Computed values

1. BaSc2(SeO3)4 (P-1): r²SCAN occupation n_5p per Ba atom 6.0, occupied Ba 5p band centre relative to the VBM -10.71 eV, occupation n_3d per Sc atom 1.2, occupied Sc 3d band centre relative to the VBM -3.16 eV, occupation n_4p per Se atom 2.1, occupied Se 4p band centre relative to the VBM -4.76 eV
2. MnGe (C2/m): r²SCAN occupation n_3d per Mn atom 5.6, centroid of the occupied Mn 3d PDOS (EF = 0) -2.90 eV, occupation n_4s per Ge atom 1.5, centroid of the occupied Ge 4s PDOS (EF = 0) -8.82 eV, occupation n_4p per Ge atom 3.1, centroid of the occupied Ge 4p PDOS (EF = 0) -3.22 eV
3. Al8Cr4Ce (I4/mmm): r²SCAN occupation n_5d per Ce atom 2.5, centroid of the occupied Ce 5d PDOS (EF = 0) -2.52 eV, occupation n_4f per Ce atom 1.1, centroid of the occupied Ce 4f PDOS (EF = 0) -0.27 eV, occupation n_3d per Cr atom 5.1, centroid of the occupied Cr 3d PDOS (EF = 0) -2.43 eV
4. La6Si2Te3S (C2/m): r2SCAN+rVV10 occupation n_5s per Te atom 1.6, centroid of the occupied Te 5s PDOS (EF = 0) -11.75 eV, occupation n_5p per Te atom 4.4, centroid of the occupied Te 5p PDOS (EF = 0) -3.46 eV, occupation n_3p per S atom 4.6, centroid of the occupied S 3p PDOS (EF = 0) -4.40 eV
5. MnPt14Ga (Amm2): r²SCAN occupation n_3d per Mn atom 5.5, centroid of the occupied Mn 3d PDOS (EF = 0) -2.94 eV, occupation n_5d per Pt atom 8.9, centroid of the occupied Pt 5d PDOS (EF = 0) -3.36 eV, occupation n_4s per Ga atom 1.2, centroid of the occupied Ga 4s PDOS (EF = 0) -7.55 eV
6. Y2InGa (P4/mmm): r²SCAN occupation n_4d per Y atom 2.1, centroid of the occupied Y 4d PDOS (EF = 0) -2.10 eV, occupation n_5s per In atom 1.1, centroid of the occupied In 5s PDOS (EF = 0) -5.84 eV, occupation n_5p per In atom 2.2, centroid of the occupied In 5p PDOS (EF = 0) -2.25 eV
7. AuPtLa2Ge4 (Amm2): r²SCAN occupation n_5d per Au atom 9.5, centroid of the occupied Au 5d PDOS (EF = 0) -5.66 eV, occupation n_4s per Ge atom 1.4, centroid of the occupied Ge 4s PDOS (EF = 0) -8.84 eV, occupation n_4p per Ge atom 2.8, centroid of the occupied Ge 4p PDOS (EF = 0) -3.40 eV
8. YSc3B4O12 (R32): r²SCAN occupation n_2p per O atom 5.0, occupied O 2p band centre relative to the VBM -2.71 eV
9. Mn2VAs4 (C2/m): r²SCAN occupation n_4p per As atom 3.7, centroid of the occupied As 4p PDOS (EF = 0) -3.23 eV
10. CuPt3La2P4 (P-4m2): r²SCAN occupation n_5d per La atom 2.2, centroid of the occupied La 5d PDOS (EF = 0) -3.55 eV, occupation n_4f per La atom 0.2, centroid of the occupied La 4f PDOS (EF = 0) -2.25 eV, occupation n_5d per Pt atom 8.8, centroid of the occupied Pt 5d PDOS (EF = 0) -4.50 eV
11. C12H16Cl2N4Ni (P21/c): r2SCAN+rVV10 occupation n_2p per N atom 4.1, occupied N 2p band centre relative to the VBM -6.37 eV, occupation n_1s per H atom 0.6, occupied H 1s band centre relative to the VBM -7.14 eV, occupation n_3d per Ni atom 8.3, occupied Ni 3d band centre relative to the VBM -1.65 eV
12. La3AlSn2 (Pnma): r²SCAN occupation n_5s per Sn atom 1.3, centroid of the occupied Sn 5s PDOS (EF = 0) -7.29 eV, occupation n_5p per Sn atom 2.9, centroid of the occupied Sn 5p PDOS (EF = 0) -1.90 eV